tetragonal HgZnS₂ (space group No. 115) was studied in PET-MAD-S 1.6+D3(BJ) (machine-learned potential), where its formation energy equals -0.65 eV/atom.
Within DFT-HSE06, trigonal AlGa₂As₃ (space group No. 156) (+2% uniaxial strain along [11-20], other dimensions held) is found to have a calculated band gap of 1.38 eV.
Ti3Hf2C2N3 (space group I4/mmm) (+1.6% biaxial strain in the (001) plane) was studied in DFT-PBE, where its density of states within about 0.2 eV of the Fermi level equals 0.371 states/eV per atom, its energy relative to the unstrained cell equals 8.988 meV/atom and its mean in-plane stress, positive in tension equals 8.220 GPa.
Within r²SCAN+SOC, GaBi (space group Pm-3m) is found to have a volume of 26.0 Å³/atom.
Within DFT-PBE, Zr4MnP (space group P4/mcc) is found to have a largest spin moment on one atom of 1.710 μB.
trigonal GaAl₅N₆ (space group No. 157) (-3% uniaxial strain along [0001]) was studied in DFT-PBEsol (remark: without LO-TO splitting), where its highest zone-center phonon equals 736 cm-1.
tetragonal TaTiBa₂O₆ (space group No. 123) was studied in DFT-PBEsol, where its density equals 7.581 g/cm³, its mean distance to the nearest neighbour equals 2.165 Å, its lattice constant a equals 4.032 Å, its lattice constant c equals 8.078 Å and its mean distance from the Ti site to its 6 nearest neighbours equals 2.023 Å.
tetragonal CuZn (space group No. 99) was studied in PBE+D3 (remark: doubtful), where its density of states within about 0.2 eV of the Fermi level equals 0.237 states/eV per atom.